Simulation summary

C$_{2}$H$_{2}$* on W(110) by RPBE//rev-vdW-DF2 (remark: the same calculation in rev-vdW-DF2 missed its lab check) → E$_{ad}$ (negative = bound) -3.84 eV, ΔE$_{f}$ [CH$_{4}$(g)/H$_{2}$(g) reference] 0.69 eV
HCl on unpassivated IrO$_{2}$(110), molecular adsorption, coverage 0.83 nm⁻² by r2SCAN+rVV10 (remark: this method missed its lab check; the search probably missed a loosely bound state; distant slab atoms move, so it may depend on the cell's size; the thin slab distorts; at best metastable, as a reacted form is lower in r2SCAN+rVV10; a bond of the surface opens) → energy of adsorption, negative when adsorption is favorable 3.26 eV
Si-terminated TiSi(210) slab with C$_{2}$H$_{4}$ adsorbed (bulk axes b < c < a) by optB88-vdW//rev-vdW-DF2 (remark: the same calculation in rev-vdW-DF2 missed its lab check) → E$_{ad}$ (negative = bound) -0.72 eV, ΔE$_{f}$ [CH$_{4}$(g)/H$_{2}$(g) reference] 1.60 eV
HCl adsorbed on Mo(321) precovered with 9.0 Cl per nm², 1.11 nm² cell by RPBE//rev-vdW-DF2 (remark: the same calculation in rev-vdW-DF2 missed its lab check on clean surfaces) → E$_{ad}$ (negative = bound) 0.06 eV
fluorinated α-Al$_{2}$O$_{3}$(1$\bar{1}$02) (8.2 nm⁻² terminal F, 8.2 nm⁻² bridging F) with adsorbed HCl, molecular adsorption, coverage 0.82 nm⁻² by ωB97M-V//r2SCAN+rVV10 (remark: not checked against measurements; the surface is metastable, as it has a lower form) → energy of adsorption, negative when adsorption is favorable -0.25 eV
isobutene adsorbed on α-cristobalite SiO2(101) with 4.9 single silanols per nm², coverage 0.61 per nm², intact by HSE06-D3//r2SCAN+rVV10 (remark: the same calculation in r2SCAN+rVV10 missed its lab check) → energy of adsorption, negative when adsorption is favorable -0.57 eV
Ru(EtCp)(dmpd) adsorbed on Ru(0001) precovered with 7.5 NH per nm², 1.59 nm² cell, dmpd: 2,4-dimethylpentadienyl by r2SCAN+rVV10//rev-vdW-DF2 (remark: the same calculation in rev-vdW-DF2 missed its lab check on clean surfaces) → E$_{ad}$ (negative = bound) -1.12 eV
Mo(CO)6 on TiN(111) with the next N layer replaced by a full layer of O, associative (non-dissociative) adsorption at 1.08 nm⁻² by vdW-DF2 (remark: not checked against measurements; an idealized termination) → energy of adsorption, negative when adsorption is favorable -0.42 eV